DFT results

tetragonal Ni2CuAl [P4/mmm] / DFT-HSE06 / N(E) within ~0.2 eV of EF 0.163 states/eV per atom